{"compound": "the reaction Ni(dmap)2* → Ni(CH3N(CH3)CHCH(CH3)O)(dmap)* + H* on Ni/Si-terminated NiSi(111)", "system": "dmap: 1-dimethylamino-2-propoxide", "method": "rev-vdW-DF2", "remark": "this method missed its lab check; the surface itself rearranges; DFT didn't follow the whole path", "forward barrier E_a,fwd, referenced to the adsorbed reactant [eV]": 1.88, "E_TS − E(gas-phase reactant) [eV]": -0.68}
{"compound": "H2O + SiH2(OH)(SiH3) → SiH2(OH)2 + SiH4 (in water)", "system": "in pure water, 1 M undissociated molecules, continuum solvation only", "method": "DLPNO-CCSD(T)/CBS//B3LYP-D4 plus ωB97M-V/SMD solvation", "remark": "checked against only a few measurements", "Gibbs free energy of reaction at 25 °C [kJ mol⁻¹]": -114.3}
{"compound": "bare Cu(111) slab", "system": "surface Cu atom (bonded to 9 Cu, and to O of the adsorbate; 0.1 Å above the adsorbate-free surface's top heavy atom) beside intact adsorbed SiMe3(OMe), 1.14 nm⁻² coverage", "method": "r2SCAN ΔSCF on r2SCAN+rVV10 geometries", "remark": "its lab check passed, but had no case like this", "binding energy of the Cu 2p3/2 photoemission line (zero at the Fermi level, calibrated using one measured line) [eV]": 932.41, "Cu 2p3/2 binding energy shift relative to the substrate peak [eV]": -0.39, "initial-state contribution to the substrate-referenced copper 2p3/2 binding-energy shift [eV]": -0.46, "relaxation contribution to the Cu 2p3/2 chemical shift with respect to the substrate peak [eV]": 0.07}
{"compound": "zinc-blende gallium antimonide", "system": "substitutional P on the Ga site, uncharged", "method": "PBEsol (partly with r2SCAN force constants) + T-matrix and Boltzmann transport", "remark": "the same calculation in r2SCAN missed its lab check; rough, as its electronic state depends on the k-points; the host's gap nearly or wholly closes in this functional; the force constants are rough", "κ_L at 300 K with 1 × 10¹⁷ defects/cm³ [W/(m·K)]": 29.6, "300 K lattice thermal conductivity at a defect density of 1E18 cm-3 [W/(m·K)]": 27.4, "lattice thermal conductivity κ_l (300 K, 1e19 defects/cm³) [W/(m·K)]": 20.2, "lattice thermal conductivity at 300 K for a defect concentration of 1 × 10²⁰ cm⁻³ [W/(m·K)]": 11.1, "phonon heat conductivity for 1 × 10²¹ defects per cubic centimeter at 300 K [W/(m·K)]": 4.16}
{"compound": "gas-phase dissociative ionization e⁻ + TiCpMe → TiCp + CH3⁺ + 2 e⁻", "method": "B2GP-PLYP-D3(BJ)//ωB97X-D3(BJ)", "remark": "not checked against measurements; a ground state's spin is unsure", "thermodynamic threshold energy at 0 K [eV]": 12.72}
{"compound": "alpha-cristobalite SiO2 (101) surface, single silanol coverage 4.9 /nm²", "system": "reaction O-MoCl3(OH)* + H2O → O-MoCl2(OH)2* + HCl (co-reactant's ligand exchange; following O-H* + MoCl5 → O-MoCl4* + HCl and then O-MoCl4* + H2O → O-MoCl3(OH)* + HCl; the grafted Mo is bonded to one O of the surface), periodic surface cell, 1.63 nm²", "method": "HSE06-D3(BJ)//r2SCAN+rVV10 with a CCSD(T) cluster correction", "remark": "not checked against measurements", "adsorption energy prior to reaction, negative for binding [eV]": -1.05, "reaction energy ΔE, separated reactants → separated products [eV]": 0.21, "energy change from separated reactants to products still adsorbed on the surface [eV]": -0.28, "desorption energy E_des (gaseous product) [eV]": 0.48}
{"compound": "polar orthorhombic ZrO2 (space group 29) with cation-site Y at 6.25% and compensating O vacancies on 1.56% of the O sublattice", "system": "(001) film, 0% biaxial strain, Zr30Y2O63 SQS cell, homogeneous polarization switching via the tetragonal phase", "method": "PBEsol", "remark": "not checked against measurements", "ferroelectric switching barrier [meV per formula unit]": 31.4, "energy offset of the reversed-polarization state from the starting state, without dopant migration [meV per formula unit]": 13.1, "spontaneous polarisation along c, taken as half the switched charge [μC/cm²]": 48.8}
{"compound": "peroxo species hosting self-trapped holes (charge state +2) in reduced-density a-InGaZnO4 (4.75 g/cm³)", "system": "within a few Å of a VBM O site (initial bond lengths: O–Zn 1.92 and 1.94 Å, O–In 2.12 Å), E_F = E_CBM, vs. pristine film", "method": "HSE06 (relaxed in HSE06)", "remark": "a learned potential made the glass; not checked against measurements, and a related check on crystals missed; one site in one model; includes a lasting rearrangement of the glass", "ΔE_f (charge +2) [eV]": 3.65}